Calculated properties

Task: estimate the r2SCAN+rVV10 result for chalcopyrite zinc silicon diphosphide (I4̄2d).
Answer: elongation of the crystal's equilibrium form 1.03, degree of flatness of the equilibrium particle shape 1, dominant facet family's share of the equilibrium crystal shape (ECS) area 48 %, weighted surface energy γ̄ (Wulff shape) 1.18 J m⁻², energy of formation of a 5 nm nanocrystal -0.219 eV/atom and Wulff shape sphericity Ψ 0.94

Q: What does DFT (r2SCAN) give for Gd3ScMo6O24 (P1) (remark: the magnetic order is undecided)?
A: The net magnetization is 0.6 μB/atom.

Q: What does r2SCAN+rVV10 give for Heusler Au₂InSc?
A: The G-modulus is 29 GPa and the Young's modulus is 80 GPa.

Task: estimate the DFT (r2SCAN) result for In₃La₂Sn₃ (Pmmm).
Answer: net magnetization 0.0 μB/atom

Task: estimate the DFT (r2SCAN) result for Cd₃In₃Zr₂ (Pmmm).
Answer: calculated density 8.39 g cm⁻³, signed distance to the hull of all other phases (positive above) -13 meV per atom, cohesion energy 3.04 eV/atom and total density of states (TDOS) at E_F 0.29 per eV per atom

Q: What does HSEsol give for Cr₇Ho₈NO₃₂ (I222) (remark: 4f levels left out)?
A: The theoretical bandgap is 1.9 eV.

Task: estimate the DFT (r2SCAN) result for CaF₅Y (C2/c).
Answer: formation enthalpy -4.3 eV/atom

Q: What does r2SCAN+U give for BaCr(PO4)2 (C2/m)?
A: The theoretical minimum direct band gap is 0.34 eV.

Task: estimate the r2SCAN+rVV10 result for NaBa2Ta3O9 (P-3m1).
Answer: net magnetization 0.0 μB/atom

Q: What does hybrid DFT (HSE06) give for Y6IrO12 (R-3)?
A: The theoretical minimum direct band gap is 2.21 eV.

Task: estimate the DFT (r2SCAN) result for CaCuPd (Pnma).
Answer: formation enthalpy -0.4 eV/atom

Q: What does r2SCAN+rVV10 give for AgRhTe4 (P2/m)?
A: The atomic volume is 26 A^3/atom.